Simulation summary

[DFT-r2SCAN] silver(I) iodide [Fm3̄m]: bulk modulus B = 39 GPa [measured: bulk modulus 26 GPa (B1, 298 K, high-pressure phase, extrapolated to zero pressure, Birch-Murnaghan fit with K0' assumed 5.4, high-pressure X-ray diffraction)]
[DFT-r2SCAN] Pa₂W₃Si₄ [P2₁/c]: bulk modulus B = 196 GPa